Computed values

Cs2Rb4Au6SbAs3 in Pm; N12 (remark: doubtful); direction-averaged hole mass mh (harmonic mean) 0.582 m0
A15 GeNb₃, yttrium substitutional on niobium, 1 in 24; r2SCAN meta-GGA; energy of substitution 1.23 eV
HfNTi₂ in Cmmm, lead substitutional on titanium, 1 in 18; HSEsol; D(E) averaged from about 0.4 eV below to about 0.4 eV above EF 0.374 states/eV per atom
Hg₂STe₂Zn in P3m1; DFT (PBEsol); bulk modulus 49 GPa